DFT results

Task: estimate the r2SCAN meta-GGA result for AgBGeO4 (space group I-4).
Answer: average electron effective mass 0.40 m_0